Calculated properties

compound & system & method & min. As-Ga bond distance [Å] & longest As–Ga bond [Å] & r(As_surf–Al_ads) [Å] \\
\hline
bare GaAs(110) & surface As atom (bonded to 3 Ga, and to Al of the adsorbate; 0.2 Å below the adsorbate-free surface's top heavy atom) beside intact adsorbed AlMe2Cl, coverage 0.74 per nm² & r²SCAN+rVV10 & 2.43 & 2.49 & 2.55 \\